First-principles data

compound  symmetry  method  calculated density [g/cm³]  decomposition energy (negative if stable) [meV atom⁻¹]  atomization energy per atom [eV/atom]
In<sub>2</sub>GeP<sub>2</sub>  R3m, No. 160  DFT (r2SCAN)  4.79  23  3.37